Calculated properties

Compound	Space group	System	Theory	Remark	Result
KAgTlAlS4	I-4	-	mBJ	-	hole mass (harmonic mean over directions) 1.833 m_e
Ba2SrSn3O9	P4/mmm	-	SCAN	doubtful	hole mass (harmonic mean over directions) 1.195 m_e
C6N6Se3	P21	pressurized to 2 GPa	rVV10	-	hole mass (harmonic mean over directions) 1.393 m_e
Pb3ZnSTe3	R3m	-	r2SCAN meta-GGA	-	hole mass (harmonic mean over directions) 0.458 m_e; elastic constant C11 38.64 GPa; elastic constant C12 20.22 GPa; elastic constant C13 20.19 GPa; elastic constant C33 59.48 GPa
Sr4SbAsBr2	P21/m	-	AM05	-	hole mass (harmonic mean over directions) 0.569 m_e
C4I2F6Te	C2/c	-	r2SCAN+D3(BJ)	doubtful	hole mass (harmonic mean over directions) 6.793 m_e
krypton	Fm-3m	-	mBEEF	doubtful	hole mass (harmonic mean over directions) 2.902 m_e
YTlSeTe	P-6m2	-	BEEF-vdW	-	hole mass (harmonic mean over directions) 0.285 m_e; shear modulus (Hill average) 18.46 GPa; Young's modulus (Hill average) 46.53 GPa; elastic constant C11 57.48 GPa; elastic constant C12 19.61 GPa